First-principles data

r²SCAN predicts that Ag₃AsS₄ (space group Pmn2₁) has a calculated band gap of 0.8 eV.
r²SCAN predicts that NaDyMgSe₃ (space group P2₁/c) has a ΔE_f of -1.8 eV per atom.
r²SCAN gives AlAsO4 (space group P-421m) a ΔE_f of -2.2 eV per atom. In the lab, AlAsO4 (P3121) shows a formation enthalpy of -1431.1 kJ/mol (298.15 K).
r²SCAN gives the (101̄1) PdRhTe₂ surface (space group P3̄m1) a γ_surf of 0.4 J/m2.
r²SCAN predicts that tetragonal scheelite BiVO4 (space group I41/a) has a density of 7.05 g/cm^3, an energy relative to competing phases of -66 meV per atom and a crystal binding energy relative to isolated atoms of 5.15 eV per atom. Experiment gives BiVO4 (pucherite, Pbcn) a density of 6.57 g/cm³ (calculated from X-ray cell).
HSE gives Ba3GaN3 (space group P63/m) a calculated band gap of 1.2 eV.
r²SCAN gives Ca₃UO₆ (space group P2₁/c) a net spin moment of 0.0 μB/atom.
r²SCAN predicts that AgInGeS₄ (space group Pna2₁) has an atomic volume of 24 Å³/atom.
r²SCAN predicts that Nb11WB12O (space group Amm2) (no spin) has a ΔE_f of -0.8 eV per atom.
r2SCAN+U+rVV10 gives Cr₃H₃SiCO₆ (space group P3̄) an exfoliation energy normalised by in-plane area of 7.7 meV/Å^2.
the study of doping limits (r2SCAN+rVV10, against HSE06's band edges) predicts that LiBC (space group P63/mmc) has a p-type dopability limit above the valence band edge of -0.66 eV and an n-type doping limit below the conduction band minimum of -1.05 eV.
r²SCAN gives Cu₂GeO₃ (space group Cc) an electronic contribution to the dielectric constant from r2SCAN of 5.85.